G0W0@ωB97X-D3(BJ)//ωB97X-D3(BJ) predicts that gaseous cod (name: 1,5-cyclooctadiene) has an EB of occupied level 1 (numbered from the HOMO, degenerate levels grouped) of 9.2 eV, an EB of occupied level 2 (numbered from the HOMO, degenerate levels grouped) of 11.3 eV, an EB of occupied level 3 (numbered from the HOMO, degenerate levels grouped) of 11.5 eV, an EB of occupied level 4 (numbered from the HOMO, degenerate levels grouped) of 11.9 eV, an EB of occupied level 5 (numbered from the HOMO, degenerate levels grouped) of 12.7 eV and an EB of occupied level 6 (numbered from the HOMO, degenerate levels grouped) of 13.1 eV.
G0W0@ωB97X-D3(BJ)//ωB97X-D3(BJ) gives gaseous AsH2Et (name: ethylarsine) an EB of occupied level 1 (numbered from the HOMO, degenerate levels grouped) of 9.5 eV, an EB of occupied level 2 (numbered from the HOMO, degenerate levels grouped) of 11.5 eV, an EB of occupied level 3 (numbered from the HOMO, degenerate levels grouped) of 12.3 eV, an EB of occupied level 4 (numbered from the HOMO, degenerate levels grouped) of 13.1 eV, an EB of occupied level 5 (numbered from the HOMO, degenerate levels grouped) of 13.5 eV and an EB of occupied level 6 (numbered from the HOMO, degenerate levels grouped) of 14.7 eV.
G0W0@ωB97X-D3(BJ)//ωB97X-D3(BJ) predicts that gaseous AlCl(NEtMe) (name: chloro(ethylmethylamido)aluminium) (remark: not checked against measurements) has an EB of occupied level 1 (numbered from the HOMO, degenerate levels grouped) of 8.2 eV, an EB of occupied level 2 (numbered from the HOMO, degenerate levels grouped) of 8.9 eV, an EB of occupied level 3 (numbered from the HOMO, degenerate levels grouped) of 11.7 eV, an EB of occupied level 4 (numbered from the HOMO, degenerate levels grouped) of 11.8 eV, an EB of occupied level 5 (numbered from the HOMO, degenerate levels grouped) of 12.1 eV and an EB of occupied level 6 (numbered from the HOMO, degenerate levels grouped) of 12.3 eV.
G0W0@ωB97X-D3(BJ)//ωB97X-D3(BJ) gives gaseous FeH2(CO)4 (name: tetracarbonyldihydridoiron) (remark: not checked against measurements) an EB of occupied level 1 (numbered from the HOMO, degenerate levels grouped) of 9.4 eV, an EB of occupied level 2 (numbered from the HOMO, degenerate levels grouped) of 9.6 eV, an EB of occupied level 3 (numbered from the HOMO, degenerate levels grouped) of 11.1 eV, an EB of occupied level 4 (numbered from the HOMO, degenerate levels grouped) of 14.9 eV, an EB of occupied level 5 (numbered from the HOMO, degenerate levels grouped) of 15.3 eV and an EB of occupied level 6 (numbered from the HOMO, degenerate levels grouped) of 16.2 eV.
G0W0@ωB97X-D3(BJ)//ωB97X-D3(BJ) gives gaseous Sn(allyl)2 (name: bis(allyl)tin) an EB of occupied level 1 (numbered from the HOMO, degenerate levels grouped) of 7.8 eV.
G0W0@ωB97X-D3(BJ)//ωB97X-D3(BJ) predicts that gaseous Ru(Me-amd)(CO) (name: carbonyl(N,N'-dimethylacetamidinato)ruthenium) (remark: not checked against measurements) has an EB of occupied level 1 (numbered from the HOMO, degenerate levels grouped) of 6.8 eV, an EB of occupied level 2 (numbered from the HOMO, degenerate levels grouped) of 7.0 eV, an EB of occupied level 3 (numbered from the HOMO, degenerate levels grouped) of 7.6 eV, an EB of occupied level 4 (numbered from the HOMO, degenerate levels grouped) of 7.8 eV, an EB of occupied level 5 (numbered from the HOMO, degenerate levels grouped) of 8.0 eV and an EB of occupied level 6 (numbered from the HOMO, degenerate levels grouped) of 8.5 eV.
G0W0@ωB97X-D3(BJ)//ωB97X-D3(BJ) gives gaseous Sn(OH) (name: hydroxotin) (remark: not checked against measurements) an EB of occupied level 1 (numbered from the HOMO, degenerate levels grouped) of 6.9 eV, an EB of occupied level 2 (numbered from the HOMO, degenerate levels grouped) of 10.6 eV, an EB of occupied level 3 (numbered from the HOMO, degenerate levels grouped) of 11.1 eV, an EB of occupied level 4 (numbered from the HOMO, degenerate levels grouped) of 11.4 eV, an EB of occupied level 5 (numbered from the HOMO, degenerate levels grouped) of 13.2 eV and an EB of occupied level 6 (numbered from the HOMO, degenerate levels grouped) of 13.8 eV.
G0W0@ωB97X-D3(BJ)//ωB97X-D3(BJ) gives gaseous W(vinyl)F5 (name: pentafluoro(vinyl)tungsten) (remark: not checked against measurements) an EB of occupied level 1 (numbered from the HOMO, degenerate levels grouped) of 11.2 eV, an EB of occupied level 2 (numbered from the HOMO, degenerate levels grouped) of 11.9 eV, an EB of occupied level 3 (numbered from the HOMO, degenerate levels grouped) of 14.6 eV, an EB of occupied level 4 (numbered from the HOMO, degenerate levels grouped) of 14.8 eV, an EB of occupied level 5 (numbered from the HOMO, degenerate levels grouped) of 15.0 eV and an EB of occupied level 6 (numbered from the HOMO, degenerate levels grouped) of 15.6 eV.
G0W0@ωB97X-D3(BJ)//ωB97X-D3(BJ) predicts that gaseous Y(OH)(OiPr)2 (name: hydroxodiisopropoxoyttrium) (remark: not checked against measurements) has an EB of occupied level 1 (numbered from the HOMO, degenerate levels grouped) of 9.6 eV, an EB of occupied level 2 (numbered from the HOMO, degenerate levels grouped) of 9.8 eV, an EB of occupied level 3 (numbered from the HOMO, degenerate levels grouped) of 10.9 eV, an EB of occupied level 4 (numbered from the HOMO, degenerate levels grouped) of 12.6 eV, an EB of occupied level 5 (numbered from the HOMO, degenerate levels grouped) of 13.0 eV and an EB of occupied level 6 (numbered from the HOMO, degenerate levels grouped) of 13.6 eV.
G0W0@ωB97X-D3(BJ)//ωB97X-D3(BJ) predicts that gaseous Pt(CO)3 (name: tricarbonylplatinum) (remark: not checked against measurements) has an EB of occupied level 1 (numbered from the HOMO, degenerate levels grouped) of 9.3 eV, an EB of occupied level 2 (numbered from the HOMO, degenerate levels grouped) of 9.7 eV, an EB of occupied level 3 (numbered from the HOMO, degenerate levels grouped) of 10.5 eV, an EB of occupied level 4 (numbered from the HOMO, degenerate levels grouped) of 16.2 eV, an EB of occupied level 5 (numbered from the HOMO, degenerate levels grouped) of 16.5 eV and an EB of occupied level 6 (numbered from the HOMO, degenerate levels grouped) of 17.2 eV.
G0W0@ωB97X-D3(BJ)//ωB97X-D3(BJ) predicts that gaseous IrCp(C4H6) (name: (butadiene)(cyclopentadienyl)iridium) (remark: not checked against measurements) has an EB of occupied level 1 (numbered from the HOMO, degenerate levels grouped) of 7.3 eV, an EB of occupied level 2 (numbered from the HOMO, degenerate levels grouped) of 8.0 eV, an EB of occupied level 3 (numbered from the HOMO, degenerate levels grouped) of 8.3 eV, an EB of occupied level 4 (numbered from the HOMO, degenerate levels grouped) of 8.6 eV, an EB of occupied level 5 (numbered from the HOMO, degenerate levels grouped) of 8.8 eV and an EB of occupied level 6 (numbered from the HOMO, degenerate levels grouped) of 10.4 eV.
G0W0@ωB97X-D3(BJ)//ωB97X-D3(BJ) predicts that gaseous MoO2Cl2(SMe2) (name: dichloro(dimethyl sulfide)dioxomolybdenum) (remark: not checked against measurements) has an EB of occupied level 1 (numbered from the HOMO, degenerate levels grouped) of 10.3 eV, an EB of occupied level 2 (numbered from the HOMO, degenerate levels grouped) of 10.8 eV, an EB of occupied level 3 (numbered from the HOMO, degenerate levels grouped) of 11.2 eV, an EB of occupied level 4 (numbered from the HOMO, degenerate levels grouped) of 11.5 eV, an EB of occupied level 5 (numbered from the HOMO, degenerate levels grouped) of 11.6 eV and an EB of occupied level 6 (numbered from the HOMO, degenerate levels grouped) of 11.9 eV.
G0W0@ωB97X-D3(BJ)//ωB97X-D3(BJ) gives gaseous RuClBr2 (name: dibromochlororuthenium) (remark: not checked against measurements) an EB of occupied level 1 (numbered from the HOMO, degenerate levels grouped) of 9.6 eV, an EB of occupied level 2 (numbered from the HOMO, degenerate levels grouped) of 9.9 eV, an EB of occupied level 3 (numbered from the HOMO, degenerate levels grouped) of 10.3 eV, an EB of occupied level 4 (numbered from the HOMO, degenerate levels grouped) of 10.6 eV, an EB of occupied level 5 (numbered from the HOMO, degenerate levels grouped) of 10.6 eV and an EB of occupied level 6 (numbered from the HOMO, degenerate levels grouped) of 10.6 eV.
G0W0@ωB97X-D3(BJ)//ωB97X-D3(BJ) predicts that gaseous Hf(NMe2)(OMe) (name: (dimethylamido)(methoxo)hafnium) (remark: not checked against measurements) has an EB of occupied level 1 (numbered from the HOMO, degenerate levels grouped) of 6.2 eV, an EB of occupied level 2 (numbered from the HOMO, degenerate levels grouped) of 8.7 eV, an EB of occupied level 3 (numbered from the HOMO, degenerate levels grouped) of 10.9 eV, an EB of occupied level 4 (numbered from the HOMO, degenerate levels grouped) of 11.6 eV, an EB of occupied level 5 (numbered from the HOMO, degenerate levels grouped) of 13.3 eV and an EB of occupied level 6 (numbered from the HOMO, degenerate levels grouped) of 14.0 eV.
G0W0@ωB97X-D3(BJ)//ωB97X-D3(BJ) predicts that gaseous Si(OSiH3) (name: (siloxo)silicon) (remark: not checked against measurements) has an EB of occupied level 1 (numbered from the HOMO, degenerate levels grouped) of 6.9 eV, an EB of occupied level 2 (numbered from the HOMO, degenerate levels grouped) of 11.2 eV, an EB of occupied level 3 (numbered from the HOMO, degenerate levels grouped) of 12.0 eV, an EB of occupied level 4 (numbered from the HOMO, degenerate levels grouped) of 12.3 eV, an EB of occupied level 5 (numbered from the HOMO, degenerate levels grouped) of 12.4 eV and an EB of occupied level 6 (numbered from the HOMO, degenerate levels grouped) of 12.7 eV.
G0W0@ωB97X-D3(BJ)//ωB97X-D3(BJ) gives gaseous Si(iPr)Cl2 (name: dichloro(isopropyl)silicon) (remark: not checked against measurements) an EB of occupied level 1 (numbered from the HOMO, degenerate levels grouped) of 8.5 eV, an EB of occupied level 2 (numbered from the HOMO, degenerate levels grouped) of 11.0 eV, an EB of occupied level 3 (numbered from the HOMO, degenerate levels grouped) of 11.4 eV, an EB of occupied level 4 (numbered from the HOMO, degenerate levels grouped) of 11.8 eV, an EB of occupied level 5 (numbered from the HOMO, degenerate levels grouped) of 12.2 eV and an EB of occupied level 6 (numbered from the HOMO, degenerate levels grouped) of 12.5 eV.